crystal, system, theory, remark, result
rutile TiO2 with 6 Hf for Ti in 8 formula units, "one quasi-random cell, stress-free, space group Cm, the ideal rutile cell's axes a ≤ b", PBEsol, not checked against measurements; undoped rutile TiO2 comes out much too soft; includes local shifts around the defects, site-averaged Ti polar displacement δa 0.104 angstrom; mean Ti polar displacement along the b axis 0.104 angstrom; c component of the average Ti polar displacement 0.007 angstrom
TiO2 in the rutile structure with Sc on 1 of the Ti sites and Li on 1 of the interstitial sites in 8 formula units, "lowest-energy configuration found, relaxed to zero stress, space group P1, parent rutile axes with a ≤ b", PBEsol, not checked against measurements; functionals disagree on whether it's polar; undoped rutile TiO2 comes out much too soft; includes local shifts around the defects, site-averaged Ti polar displacement δa 0.015 angstrom; mean Ti polar displacement along the b axis 0.034 angstrom; c component of the average Ti polar displacement 0.013 angstrom
Y-doped rutile TiO2 with 2 Y replacing Ti and 1 O vacancy per 12 formula units, "lowest-energy configuration found, relaxed to zero stress, space group P1, parent rutile axes with a ≤ b", LDA, not checked against measurements; the rutile cell can't hold a distortion that may lower it; functionals disagree on whether it's polar; undoped rutile TiO2 comes out much too soft; includes local shifts around the defects, site-averaged Ti polar displacement δa 0.035 angstrom; mean Ti polar displacement along the b axis 0.046 angstrom; c component of the average Ti polar displacement 0.005 angstrom
Ca-alloyed BaTiO3 perovskite with 5 Ca on the Ba sublattice per 8 formula units, "Pmm2 structure, single quasi-random cell, no applied stress, pseudo-cubic axes a, b, c from shortest to longest", LDA, not checked against measurements; the perovskite cell's tilts and polarity may come from its cation order; includes local shifts around the defects, site-averaged Ti polar displacement δa 0.000 angstrom; mean Ti polar displacement along the b axis 0.000 angstrom; c component of the average Ti polar displacement 0.168 angstrom
a (100) superlattice of rutile TiO2 and HfO2, "2 and 2 cation planes in turn, stress-free, space group Pc, the ideal rutile cell's axes", PBEsol, not checked against measurements; undoped rutile TiO2 comes out much too soft, site-averaged Ti polar displacement δa 0.000 angstrom; mean Ti polar displacement along the b axis 0.008 angstrom; c component of the average Ti polar displacement 0.224 angstrom
perovskite SrTiO3 with 4 Ca for Sr in 8 formula units, "one quasi-random cell, (110) film at +2% biaxial strain, space group P1, pseudocubic axes a ≤ b", PBEsol, not checked against measurements; the perovskite cell's tilts and polarity may come from its cation order; for one orientation of the dopants; omits the quantum motion that keeps real SrTiO3 non-polar; includes local shifts around the defects, site-averaged Ti polar displacement δa 0.044 angstrom; mean Ti polar displacement along the b axis 0.166 angstrom; c component of the average Ti polar displacement 0.083 angstrom
anatase TiO2 with 2 Lu for Ti and 1 O vacancy in 16 formula units, "lowest arrangement found, stress-free, space group Pm, the ideal anatase cell's axes a ≤ b", LDA, not checked against measurements; functionals disagree on whether it's polar; includes local shifts around the defects, site-averaged Ti polar displacement δa 0.000 angstrom; mean Ti polar displacement along the b axis 0.008 angstrom; c component of the average Ti polar displacement 0.004 angstrom
a (001) superlattice of perovskite SrTiO3 and CaTiO3, "1 and 1 cation planes in turn, stress-free, space group Pmc21, pseudocubic axes a ≤ b", PBEsol, not checked against measurements; omits the quantum motion that keeps real SrTiO3 non-polar, site-averaged Ti polar displacement δa 0.070 angstrom; mean Ti polar displacement along the b axis 0.070 angstrom; c component of the average Ti polar displacement 0.000 angstrom
anatase (TiO2)_8 containing 5 substitutional Hf at Ti positions, "single quasirandom supercell with P2 symmetry at zero stress, a ≤ b along the ideal anatase axes", PBEsol, not checked against measurements; includes local shifts around the defects, site-averaged Ti polar displacement δa 0.002 angstrom; mean Ti polar displacement along the b axis 0.002 angstrom; c component of the average Ti polar displacement 0.000 angstrom; ionic polarization calculated from formal charges 0.1 μC/cm2
perovskite SrTiO3 with 2 Ta for Ti and 1 Sr vacancy in 8 formula units, "lowest arrangement found, stress-free, space group P2, pseudocubic axes a ≤ b ≤ c", PBEsol, not checked against measurements; omits the quantum motion that keeps real SrTiO3 non-polar; includes local shifts around the defects, site-averaged Ti polar displacement δa 0.000 angstrom; mean Ti polar displacement along the b axis 0.000 angstrom; c component of the average Ti polar displacement 0.105 angstrom
anatase TiO2 supercell of 16 formula units with 2 Ti replaced by La and 1 O vacancy, "most stable configuration found, fully relaxed, Pm symmetry, ideal anatase axes, a ≤ b", LDA, "not checked against measurements; the anatase cell is partly reconstructed; an anion lies between two sites, so this means little; functionals give different space groups; includes local shifts around the defects", site-averaged Ti polar displacement δa 0.000 angstrom; mean Ti polar displacement along the b axis 0.014 angstrom; c component of the average Ti polar displacement 0.037 angstrom
anatase TiO2 co-doped with 1 Be on Ti and 2 F on O sites per 16 formula units, "stress-free P1 structure, lowest-energy arrangement identified, parent anatase axes, a ≤ b", LDA, not checked against measurements; includes local shifts around the defects, site-averaged Ti polar displacement δa 0.004 angstrom; mean Ti polar displacement along the b axis 0.009 angstrom; c component of the average Ti polar displacement 0.009 angstrom
rutile-structured TiO2 with Ti-site co-substitution of 1 In and 1 V per 8-f.u. supercell, "lowest-energy configuration found, relaxed to zero stress, space group P1, parent rutile axes with a ≤ b", PBEsol, not checked against measurements; undoped rutile TiO2 comes out much too soft; includes local shifts around the defects, site-averaged Ti polar displacement δa 0.006 angstrom; mean Ti polar displacement along the b axis 0.038 angstrom; c component of the average Ti polar displacement 0.018 angstrom
superlattice of alternating (110) layers of perovskite SrTiO3 and CaZrO3, "1 and 1 cation planes in turn, stress-free, space group Ccc2, pseudocubic axes a ≤ b", PBEsol, not checked against measurements; omits the quantum motion that keeps real SrTiO3 non-polar, site-averaged Ti polar displacement δa 0.000 angstrom; mean Ti polar displacement along the b axis 0.000 angstrom; c component of the average Ti polar displacement 0.236 angstrom
perovskite CaTiO3 with 2 Ca replaced by La and 2 Ti by Ga in a supercell of 8 formula units, "single quasirandom supercell, fully relaxed at zero pressure, Pm phase, pseudocubic lattice parameters a ≤ b ≤ c", LDA, not checked against measurements; the perovskite cell's tilts and polarity may come from its cation order; includes local shifts around the defects, site-averaged Ti polar displacement δa 0.000 angstrom; mean Ti polar displacement along the b axis 0.013 angstrom; c component of the average Ti polar displacement 0.015 angstrom
Zr-alloyed SrTiO3 perovskite with 1 Zr on the Ti sublattice per 4 formula units, "biaxially strained (001) film, ε = -3%, space group P4, pseudo-cubic frame with a ≤ b", PBEsol, not checked against measurements; for one orientation of the dopants; omits the quantum motion that keeps real SrTiO3 non-polar; includes local shifts around the defects, site-averaged Ti polar displacement δa 0.000 angstrom; mean Ti polar displacement along the b axis 0.000 angstrom; c component of the average Ti polar displacement 0.125 angstrom
anatase-type TiO2 with Ti-site co-doping by 1 Dy and 1 Ta per 8 formula units, "lowest in energy of the configurations sampled, Cm structure relaxed to zero stress, undistorted anatase axes a ≤ b", LDA, not checked against measurements; functionals disagree on whether it's polar; includes local shifts around the defects, site-averaged Ti polar displacement δa 0.014 angstrom; mean Ti polar displacement along the b axis 0.000 angstrom; c component of the average Ti polar displacement 0.058 angstrom
Sr5Ti4O13 member of the Ruddlesden-Popper homologous series, "(001) film clamped to the lattice of SrRuO3, space group Cc, the ideal Ruddlesden-Popper cell's axes a ≤ b", PBEsol, not checked against measurements; functionals disagree on whether it's polar; its symmetry isn't settled, site-averaged Ti polar displacement δa 0.033 angstrom; mean Ti polar displacement along the b axis 0.033 angstrom; c component of the average Ti polar displacement 0.000 angstrom
rutile TiO2 with 1 Al for Ti and 1 Ta for Ti in 8 formula units, "lowest arrangement found, (110) film clamped to the lattice of IrO2, space group Cm, the ideal rutile cell's axes a ≤ b", LDA, not checked against measurements; for one orientation of the dopants; undoped rutile TiO2 comes out much too soft; includes local shifts around the defects, site-averaged Ti polar displacement δa 0.038 angstrom; mean Ti polar displacement along the b axis 0.038 angstrom; c component of the average Ti polar displacement 0.148 angstrom
perovskite phase of SrTiO3, "(001) film clamped to the lattice of SrNbO3, space group Ima2, pseudocubic axes a ≤ b", LDA, not checked against measurements; omits the quantum motion that keeps real SrTiO3 non-polar, site-averaged Ti polar displacement δa 0.138 angstrom; mean Ti polar displacement along the b axis 0.138 angstrom; c component of the average Ti polar displacement 0.000 angstrom
rutile TiO2 with 2 Y for Ti and 1 O vacancy in 8 formula units, "lowest arrangement found, (110) film at +2% biaxial strain, space group Imm2, the ideal rutile cell's axes a ≤ b", PBEsol, not checked against measurements; for one orientation of the dopants; undoped rutile TiO2 comes out much too soft; includes local shifts around the defects, site-averaged Ti polar displacement δa 0.075 angstrom; mean Ti polar displacement along the b axis 0.075 angstrom; c component of the average Ti polar displacement 0.000 angstrom; ionic polarization calculated from formal charges 9.9 μC/cm2
anatase-type TiO2 with Ti-site co-doping by 1 Al and 1 Sb per 16 formula units, "zero-stress geometry, most favorable configuration found, SG Pmm2, directions from the ideal anatase cell, a ≤ b", LDA, not checked against measurements; includes local shifts around the defects, site-averaged Ti polar displacement δa 0.000 angstrom; mean Ti polar displacement along the b axis 0.000 angstrom; c component of the average Ti polar displacement 0.006 angstrom; ionic polarization calculated from formal charges 0.5 μC/cm2
Al-doped rutile TiO2 with 2 Al replacing Ti and 1 O vacancy per 8 formula units, "most stable candidate in the search, -1% biaxially strained (110) layer with Cm symmetry, rutile prototype axes with b ≥ a", r2SCAN+rVV10, not checked against measurements; undoped rutile TiO2 comes out much too soft; includes local shifts around the defects, site-averaged Ti polar displacement δa 0.046 angstrom; mean Ti polar displacement along the b axis 0.046 angstrom; c component of the average Ti polar displacement 0.037 angstrom; ionic polarization calculated from formal charges 14.3 μC/cm2
B-doped rutile TiO2 with 2 B replacing Ti and 1 O vacancy per 12 formula units, "lowest-energy configuration found, relaxed to zero stress, space group P1, parent rutile axes with a ≤ b", PBEsol, not checked against measurements; the rutile cell is partly reconstructed; the rutile cell can't hold a distortion that may lower it; undoped rutile TiO2 comes out much too soft; includes local shifts around the defects, site-averaged Ti polar displacement δa 0.058 angstrom; mean Ti polar displacement along the b axis 0.037 angstrom; c component of the average Ti polar displacement 0.040 angstrom
rutile-type TiO2 with 1 Hf substituted for Ti per 8 formula units, "fully strained epitaxial (110) film on MoO2, monoclinic Cm phase, ideal rutile axes, a ≤ b", LDA, not checked against measurements; for one orientation of the dopants; undoped rutile TiO2 comes out much too soft; includes local shifts around the defects, site-averaged Ti polar displacement δa 0.030 angstrom; mean Ti polar displacement along the b axis 0.030 angstrom; c component of the average Ti polar displacement 0.001 angstrom
anatase TiO2 supercell of 8 formula units with 1 Ti replaced by Ca and 1 O vacancy, "lowest in energy of the configurations sampled, Cm structure relaxed to zero stress, undistorted anatase axes a ≤ b", LDA, not checked against measurements; the anatase cell is probably only metastable; includes local shifts around the defects, site-averaged Ti polar displacement δa 0.000 angstrom; mean Ti polar displacement along the b axis 0.029 angstrom; c component of the average Ti polar displacement 0.008 angstrom
Ruddlesden-Popper Sr3Ti2O7 with 1 K for Sr and 1 Ta for Ti in 2 formula units, "lowest arrangement found, stress-free, space group Amm2, the ideal Ruddlesden-Popper cell's axes a ≤ b", r2SCAN+rVV10, not checked against measurements; includes local shifts around the defects, site-averaged Ti polar displacement δa 0.000 angstrom; mean Ti polar displacement along the b axis 0.000 angstrom; c component of the average Ti polar displacement 0.020 angstrom
rutile TiO2 with 2 La for Ti and 1 Mo for Ti in 8 formula units, "lowest arrangement found, stress-free, space group P1, the ideal rutile cell's axes a ≤ b", r2SCAN+rVV10, not checked against measurements; the rutile cell is partly reconstructed; undoped rutile TiO2 comes out much too soft; includes local shifts around the defects, site-averaged Ti polar displacement δa 0.060 angstrom; mean Ti polar displacement along the b axis 0.083 angstrom; c component of the average Ti polar displacement 0.246 angstrom
perovskite phase of BaTiO3, "(001) layer strained to match the SrVO3 lattice in plane, P4mm symmetry, referred to pseudocubic axes a ≤ b", LDA, not checked against measurements, site-averaged Ti polar displacement δa 0.000 angstrom; mean Ti polar displacement along the b axis 0.000 angstrom; c component of the average Ti polar displacement 0.283 angstrom
perovskite SrTiO3 with 1 Y for Ti and 1 Ta for Ti in 8 formula units, "lowest arrangement found, stress-free, space group P1, pseudocubic axes a ≤ b ≤ c", LDA, not checked against measurements; omits the quantum motion that keeps real SrTiO3 non-polar; includes local shifts around the defects, site-averaged Ti polar displacement δa 0.065 angstrom; mean Ti polar displacement along the b axis 0.072 angstrom; c component of the average Ti polar displacement 0.119 angstrom
Ba-alloyed SrTiO3 perovskite with 7 Ba on the Sr sublattice per 8 formula units, "one quasi-random atomic arrangement, vanishing stress tensor, symmetry R3m, pseudo-cubic axes a, b, c from shortest to longest", PBEsol, not checked against measurements; omits the quantum motion that keeps real SrTiO3 non-polar; includes local shifts around the defects, site-averaged Ti polar displacement δa 0.096 angstrom; mean Ti polar displacement along the b axis 0.096 angstrom; c component of the average Ti polar displacement 0.096 angstrom
rutile TiO2 with 1 Zr for Ti in 8 formula units, "(110) film at -2% biaxial strain, space group Imm2, the ideal rutile cell's axes a ≤ b", PBEsol, not checked against measurements; for one orientation of the dopants; undoped rutile TiO2 comes out much too soft; includes local shifts around the defects, site-averaged Ti polar displacement δa 0.021 angstrom; mean Ti polar displacement along the b axis 0.021 angstrom; c component of the average Ti polar displacement 0.000 angstrom; ionic polarization calculated from formal charges 0.9 μC/cm2